Simulation summary

1. AlGaAu2Y (P4/nmm, tetragonal): r2SCAN mean atoms-in-molecules (AIM) basin volume for Y 16.6 Å3, mean atoms-in-molecules (AIM) basin volume for Au 28.7 Å3, mean atoms-in-molecules (AIM) basin volume for Ga 15.7 Å3, mean atoms-in-molecules (AIM) basin volume for Al 7.9 Å3
2. CrCs6As4 (P63mc, hexagonal): r2SCAN+rVV10 mean atoms-in-molecules (AIM) basin volume for Cs 40.2 Å3, mean atoms-in-molecules (AIM) basin volume for Cr 12.8 Å3, mean atoms-in-molecules (AIM) basin volume for As 42.1 Å3
3. Ga6In2Mg (P6/mmm, hexagonal): r2SCAN mean atoms-in-molecules (AIM) basin volume for Mg 9.5 Å3, mean atoms-in-molecules (AIM) basin volume for In 24.5 Å3, mean atoms-in-molecules (AIM) basin volume for Ga 22.4 Å3
4. Tb2GeB2O8 (Pbcn, orthorhombic): r2SCAN mean atoms-in-molecules (AIM) basin volume for Tb 13.5 Å3, mean atoms-in-molecules (AIM) basin volume for Ge 7.4 Å3, mean atoms-in-molecules (AIM) basin volume for B 1.2 Å3, mean atoms-in-molecules (AIM) basin volume for O 12.4 Å3